GGA-PBEsol run on lithium scandate (P4_12_12) finished: average electron effective mass = 0.61 m_0
GGA-PBEsol run on CdNa (Pmmn), -2.4% [100] uniaxial strain finished: cell parameter a = 3.063 Å, length of lattice vector b = 5.182 Å, unit-cell parameter c = 5.990 Å, density = 4.729 g/cm³, mean nearest-neighbour (NN) spacing = 3.063 Å, shortest center-to-vertex distance in the Na coordination polyhedron = 3.063 Å